DFT results

r2SCAN+rVV10//rev-vdW-DF2 gives SiF$_{3}$I* on Co/Si-terminated CoSi$_{2}$(110) (remark: the same calculation in rev-vdW-DF2 missed its lab check on binding energies) a harmonic ΔG$_{ads}$ at 200 °C, 10 Pa of 0.66 eV, a harmonic ΔG$_{ads}$ at 300 °C, 10 Pa of 0.90 eV and a harmonic ΔG$_{ads}$ at 400 °C, 10 Pa of 1.14 eV. r2SCAN+rVV10//rev-vdW-DF2 predicts that CHCCHCCO on the (100) surface of rhodium (remark: the same calculation in rev-vdW-DF2 missed its lab check on binding energies) has a harmonic ΔG$_{ads}$ at 200 °C, 10 Pa of -4.97 eV, a harmonic ΔG$_{ads}$ at 300 °C, 10 Pa of -4.65 eV and a harmonic ΔG$_{ads}$ at 400 °C, 10 Pa of -4.33 eV. r2SCAN+rVV10//rev-vdW-DF2 predicts that H$_{2}$O* on Hf/N-terminated HfN(100) (remark: the same calculation in rev-vdW-DF2 missed its lab check on binding energies) has a harmonic ΔG$_{ads}$ at 200 °C, 10 Pa of 0.16 eV, a harmonic ΔG$_{ads}$ at 300 °C, 10 Pa of 0.37 eV and a harmonic ΔG$_{ads}$ at 400 °C, 10 Pa of 0.58 eV. optB88-vdW//rev-vdW-DF2 gives MoH2Cp2 adsorbed on Mo(110) (remark: the same calculation in rev-vdW-DF2 missed its lab check on binding energies; an adsorbate's ring lies on the surface, and has nearly left its metal; some starts fell apart, so it may be short-lived) a harmonic ΔG$_{ads}$ at 200 °C, 10 Pa of -3.21 eV, a harmonic ΔG$_{ads}$ at 300 °C, 10 Pa of -2.93 eV and a harmonic ΔG$_{ads}$ at 400 °C, 10 Pa of -2.65 eV. rev-vdW-DF2 gives CuI adsorbate on Al/Cu-terminated η2-CuAl(001) slab (axes b < c < a) (remark: this method missed its lab check on binding energies) a harmonic ΔG$_{ads}$ at 200 °C, 10 Pa of -2.08 eV, a harmonic ΔG$_{ads}$ at 300 °C, 10 Pa of -1.84 eV and a harmonic ΔG$_{ads}$ at 400 °C, 10 Pa of -1.60 eV. r2SCAN+rVV10//rev-vdW-DF2 predicts that Al(Me-amd)(CH3)2 adsorbed on Cu(111) (Me-amd: N,N'-dimethylacetamidinate) (remark: the same calculation in rev-vdW-DF2 missed its lab check on binding energies) has a harmonic ΔG$_{ads}$ at 200 °C, 10 Pa of 0.20 eV. rev-vdW-DF2 predicts that Ni(CH2CHCH2)Cp adsorbed on Al-terminated Ni2Al3(10-11) (remark: this method missed its lab check on binding energies) has a harmonic ΔG$_{ads}$ at 200 °C, 10 Pa of 0.14 eV, a harmonic ΔG$_{ads}$ at 300 °C, 10 Pa of 0.41 eV and a harmonic ΔG$_{ads}$ at 400 °C, 10 Pa of 0.68 eV. r2SCAN+rVV10//rev-vdW-DF2 predicts that CH3CHCHC(CH3)O adsorbed on Al/Cu-terminated θ-CuAl2(101) (remark: the same calculation in rev-vdW-DF2 missed its lab check on binding energies) has a harmonic ΔG$_{ads}$ at 200 °C, 10 Pa of -0.73 eV, a harmonic ΔG$_{ads}$ at 300 °C, 10 Pa of -0.44 eV and a harmonic ΔG$_{ads}$ at 400 °C, 10 Pa of -0.15 eV. rev-vdW-DF2 predicts that Al(Me-amd)Cl$_{2}$ on Al$_{3}$Sc(111), mixed Al/Sc termination (Me-amd: N,N'-dimethylacetamidinate) (remark: this method missed its lab check on binding energies; a pose with a barely broken bond is lower; some starts fell apart, so it may be short-lived) has a harmonic ΔG$_{ads}$ at 200 °C, 10 Pa of 0.01 eV and a harmonic ΔG$_{ads}$ at 300 °C, 10 Pa of 0.31 eV. RPBE//rev-vdW-DF2 predicts that Al(CH$_{3}$)$_{3}$ on the (111) surface of platinum (remark: the same calculation in rev-vdW-DF2 missed its lab check on binding energies; a bond is so stretched that an adsorbate may be little more than its pieces) has a harmonic ΔG$_{ads}$ at 200 °C, 10 Pa of 0.14 eV, a harmonic ΔG$_{ads}$ at 300 °C, 10 Pa of 0.43 eV and a harmonic ΔG$_{ads}$ at 400 °C, 10 Pa of 0.72 eV. RPBE//rev-vdW-DF2 predicts that Al(C2H5)Cl2 adsorbed on Al-terminated D023-ZrAl3(110) (remark: the same calculation in rev-vdW-DF2 missed its lab check on binding energies) has a harmonic ΔG$_{ads}$ at 200 °C, 10 Pa of 0.31 eV, a harmonic ΔG$_{ads}$ at 300 °C, 10 Pa of 0.59 eV and a harmonic ΔG$_{ads}$ at 400 °C, 10 Pa of 0.86 eV. rev-vdW-DF2 gives CH2CHNH2 adsorbed on Al-terminated NiAl(100) (remark: this method missed its lab check on binding energies) a harmonic ΔG$_{ads}$ at 200 °C, 10 Pa of -1.17 eV, a harmonic ΔG$_{ads}$ at 300 °C, 10 Pa of -0.88 eV and a harmonic ΔG$_{ads}$ at 400 °C, 10 Pa of -0.60 eV. RPBE//rev-vdW-DF2 predicts that SiBr$_{2}$ adsorbed on the (010) surface of ScSi with mixed Sc/Si termination (lattice parameters c < a < b) (remark: the same calculation in rev-vdW-DF2 missed its lab check on binding energies) has a harmonic ΔG$_{ads}$ at 200 °C, 10 Pa of -1.28 eV, a harmonic ΔG$_{ads}$ at 300 °C, 10 Pa of -1.02 eV and a harmonic ΔG$_{ads}$ at 400 °C, 10 Pa of -0.77 eV. rev-vdW-DF2 predicts that Ni(iPr-amd)2 adsorbed on Ni/Si-terminated NiSi(010) (axes b < a < c) (iPr-amd: N,N'-diisopropylacetamidinate) (remark: this method missed its lab check on binding energies; the surface itself rearranges) has a harmonic ΔG$_{ads}$ at 200 °C, 10 Pa of -1.90 eV, a harmonic ΔG$_{ads}$ at 300 °C, 10 Pa of -1.53 eV and a harmonic ΔG$_{ads}$ at 400 °C, 10 Pa of -1.17 eV. rev-vdW-DF2 gives Al(CH3CH(CH2)CH3)2Cl adsorbed on Al/Ru-terminated RuAl(110) (remark: this method missed its lab check on binding energies) a harmonic ΔG$_{ads}$ at 200 °C, 10 Pa of -1.11 eV, a harmonic ΔG$_{ads}$ at 300 °C, 10 Pa of -0.79 eV and a harmonic ΔG$_{ads}$ at 400 °C, 10 Pa of -0.47 eV. optB88-vdW//rev-vdW-DF2 predicts that Ti(CH3)2Cp2 adsorbed on N/Ti-terminated TiN(100) (remark: the same calculation in rev-vdW-DF2 missed its lab check on binding energies) has a harmonic ΔG$_{ads}$ at 200 °C, 10 Pa of 0.27 eV, a harmonic ΔG$_{ads}$ at 300 °C, 10 Pa of 0.54 eV and a harmonic ΔG$_{ads}$ at 400 °C, 10 Pa of 0.80 eV. optB88-vdW//rev-vdW-DF2 predicts that CHCOH on the (100) surface of iridium (remark: the same calculation in rev-vdW-DF2 missed its lab check on binding energies) has a harmonic ΔG$_{ads}$ at 200 °C, 10 Pa of -2.83 eV, a harmonic ΔG$_{ads}$ at 300 °C, 10 Pa of -2.55 eV and a harmonic ΔG$_{ads}$ at 400 °C, 10 Pa of -2.26 eV. rev-vdW-DF2 predicts that HfCpCl3 adsorbed on Si-terminated HfSi(210) (axes b < c < a) (remark: this method missed its lab check on binding energies) has a harmonic ΔG$_{ads}$ at 200 °C, 10 Pa of -0.85 eV, a harmonic ΔG$_{ads}$ at 300 °C, 10 Pa of -0.55 eV and a harmonic ΔG$_{ads}$ at 400 °C, 10 Pa of -0.25 eV. rev-vdW-DF2 predicts that cyclo-CH(SiCl$_{3}$)CHCHCHCH adsorbed on the Si/Ti-terminated Ti$_{5}$Si$_{3}$(0001) surface (remark: this method missed its lab check on binding energies; the program warned about an electronic state) has a harmonic ΔG$_{ads}$ at 200 °C, 10 Pa of -0.87 eV, a harmonic ΔG$_{ads}$ at 300 °C, 10 Pa of -0.57 eV and a harmonic ΔG$_{ads}$ at 400 °C, 10 Pa of -0.27 eV.